According to r²SCAN, Sr4Ga3Al (space group Pmm2) has an ε2^inter(0.5 eV) of 23, an ε2^inter(0.75 eV) of 17, an ε2^inter(1 eV) of 15, an ε2^inter(1.25 eV) of 19, an ε2^inter(1.5 eV) of 16 and an ε2^inter(2 eV) of 11.